* cubic Mo₃Si (trimolybdenum silicide) (space group Pm-3n), phosphorus dopant on a silicon site (PSi): r2SCAN + defect scattering theory (remark: not checked against measurements) dilute-limit defect resistivity per at.% 0.434 μΩ cm per at.%
* AlH(acac)/Cu(111), acac: acetylacetonate: RPBE//rev-vdW-DF2 (remark: the same calculation in rev-vdW-DF2 missed its lab check) E_f (vs. Al(s), CH₄(g), H₂O(g), H₂(g)) 4.75 eV
* F on O's site in amorphous In-Ga-Zn oxide (In:Ga:Zn = 2:1:3), at an O site originally bonded to Ga at 1.84 Å, Zn at 2.00 Å, Ga at 2.15 Å, In at 2.18 Å, Fermi level at the conduction band minimum, against ½F2 and ½O2: HSE06 (remark: a learned potential made the glass; not checked against measurements; one site in one model) defect formation energy E^f[X^q] for q = +1 -0.63 eV, defect formation energy E^f[X^q] for q = -1 0.41 eV
* β-Ga2O3 (C2/m) with Ta on 1.67% of the Ga sites (6.3×10²⁰ cm⁻³), periodic array of neutral dopants, site beside 6 O, at the undoped r2SCAN lattice, no spin-orbit coupling: TASK on r2SCAN geometries (remark: not checked against measurements) impurity potential seen by electrons 0.92 eV from EC at a crystal momentum transfer of 0.56 Å⁻¹ (rms matrix element × V_cell) 7 eV Å³
* SiH₂I₂ on the siloxane-terminated α-quartz SiO₂(0001) surface, associative (non-dissociative) adsorption at 0.70 nm⁻²: HSE06-D3//r2SCAN+rVV10 (remark: not checked against measurements) adsorption energy, defined as E(adsorbate/surface) − E(surface) − E(free adsorbate) -0.47 eV
* gas-phase reaction Fe(CO)4(NMe3) → Fe(CO)3(NMe3) + CO: PBE0-D3(BJ) initial-state Fe-C bond length for the ligand that is lost 1.782 angstrom, Σ(Wiberg-Mayer bond orders) to the leaving ligand 0.81, compliance-based force constant of the bond that breaks 282 N/m, sum of Bader atomic charges over the leaving ligand in the reactant -0.26 e, De (frozen fragment geometries) 222 kJ/mol
* amorphous InGaZnO4 of low density (5.24 g/cm³), O atom (of a hydroxyl; neighbours Ga at 2.09 Å (which has 5 O), Ga at 2.10 Å (5 O), Zn at 2.15 Å (4 O); H at 0.968 Å; 0.97 Å from the defect) at interstitial H (charge +1; as a hydroxyl; nearest metals Ga at 2.4 Å, Ga at 2.5 Å, Ga at 2.5 Å, Ga at 2.6 Å and Zn at 2.8 Å): r2SCAN with a full core hole (remark: such values missed their lab check; a learned potential made the glass) O K-edge NEXAFS onset shift referenced to the same atom without the defect 1.83 eV, centre-of-gravity shift of the O K-edge absorption spectrum with respect to the same atom in the defect-free cell 0.65 eV
* the gas-phase dissociation Y(vinyl)Cl2 → Y(vinyl)Cl + Cl: PBE0-D3(BJ)//ωB97X-D3(BJ) (remark: not checked against measurements) D_0 5.30 eV